First-principles data

Co2PtNi (I4/mmm, No. 139) (-3% biaxial strain in the (100) plane, other dimensions held) was studied in HSE06 hybrid DFT, where its magnetic moment per atom equals 1.32 μB/atom.
Within BEEF-vdW, Li2InI3 (P-4m2, No. 115) (at 4 GPa) is found to have a volume per atom of 30.0 A^3/atom.
Within DFT (PBEsol), SrCaPt3Zn (R3m, No. 160) is found to have an electronic density of states near the Fermi level (within about 0.4 eV) of 0.352 states/eV per atom, a maximum zone-centre vibrational frequency of the computational cell of 228.4 1/cm and a formation energy referenced to the R-3m phases of Ca2Pt3Zn and Sr2Pt3Zn of 7.106 meV/atom.
Na3TaSe3S (Cm, No. 8) was studied in PET-OMAD-S (machine-learned potential), where its lowest optical phonon frequency at Γ (imaginary shown as negative) equals 23.67 1/cm.